First-principles data

DFT-r2SCAN predicts that the Mössbauer hyperfine parameters of 193Ir in hexagonal Ca3IrC3N3 (P6_3/m) has an isomer shift against Ir metal (Ir) of 0.70 mm/s. DFT-r2SCAN gives the Mössbauer hyperfine parameters of 193Ir in orthorhombic SnIrLa3 (Pnma) an isomer shift against Ir metal (Ir) of 3.47 mm/s. DFT-r2SCAN predicts that the Mössbauer hyperfine parameters of 193Ir in orthorhombic IrMn5 (Amm2) has an isomer shift against Ir metal (Ir) of 0.94 mm/s. DFT-r2SCAN gives the Mössbauer hyperfine parameters of 193Ir in hexagonal Zn3Ir2NiLa3 (P-62m) an isomer shift against Ir metal (Ir) of 2.42 mm/s. r²SCAN+rVV10 gives the 193Ir Mössbauer spectrum of La2Ir (P-3m1) an isomer shift against Ir metal (Ir) of 3.84 mm/s. DFT-r2SCAN predicts that the Mössbauer hyperfine parameters of 193Ir in cubic IrCoHf2 (Fm-3m) has an isomer shift against Ir metal (Ir) of 2.00 mm/s. DFT-r2SCAN gives the 193Ir Mössbauer spectrum of Zr3NiIrAuAl3 (P-6) an isomer shift against Ir metal (Ir) of 2.08 mm/s. r²SCAN+rVV10 predicts that the Mössbauer hyperfine parameters of 193Ir in rhombohedral GaIrCa2 (R3m) has an isomer shift against Ir metal (Ir) of 1.34 mm/s. DFT-r2SCAN gives the 193Ir Mössbauer spectrum of CeIrGeH (P-6m2) an isomer shift against Ir metal (Ir) of 0.37 mm/s. DFT-r2SCAN gives the Mössbauer hyperfine parameters of 193Ir in orthorhombic IrTi3N (Cmcm) an isomer shift against Ir metal (Ir) of 2.02 mm/s. DFT-r2SCAN gives the Mössbauer hyperfine parameters of 193Ir in hexagonal Zn3Ir2RhZr3 (P-62m) an isomer shift against Ir metal (Ir) of 1.66 mm/s. DFT-r2SCAN gives the Mössbauer hyperfine parameters of 193Ir in orthorhombic IrCa2Sr (Cmcm) an isomer shift against Ir metal (Ir) of 2.05 mm/s.